Calculated properties

crystal & symmetry & case & theory & remark & formation energy [eV] \\
\hline
As4 Ga8 P1 Sb3 & R3m & V_Sb⁰ (site 2 of 3), vs. pure elements, 48 atoms/cell & PET-OMat-S (machine-learned potential) & - & 1.81 \\
Al5 Ru1 & I4/mcm & Al_i⁰, 24-atom cell, Ru-rich growth conditions & LAK & doubtful: it includes the strain energy of another functional's geometry & 1.33 \\
Ir2 La1 Ti2 & I4/mmm & Ti_i⁰, vs. pure elements, 25 atoms/cell & HSE06 hybrid DFT & doubtful: it includes the strain energy of another functional's geometry & 1.86 \\
Al1 Ga1 Mn2 Rh2 Ti2 & P-4m2 & V_Ti⁰ (site 1 of 2), vs. pure elements, 32 atoms/cell & DFT (PBEsol) & - & 2.43 \\